Simulation summary

[DFT-LDA] Ba4SeSH4 in Cmmm, orthorhombic: volume = 22 A^3/atom
[r²SCAN] Li2MgZnSb2 in P-4m2, tetragonal: a = 4.590 Å, unit-cell edge length c = 6.497 Å, calculated density = 4.211 g/cm^3, average nearest-neighbor distance = 2.799 Å
[HSEsol] RbBaBi in P63/mmc, hexagonal, on the lattice of RbBaSb: calculated Eg^dir = 0.602 eV
[LAK] AlNiF6 in R-3, rhombohedral: highest spin magnetic moment among all atomic sites = 2.262 μ_B